DFT results

Formula & Space group & System & Theory & Calculated E_gap [eV] \\
\hline
CoNi₂Cu (110) & P4/mmm, #123 & film thickness 7.0 Å & HSE12s & 0.00 \\
ordered Cd₀.₂Hg₀.₈Se₀.₈Te₀.₂ & I4̄m2, #119 & - & vdW-DF-cx & 0.00 \\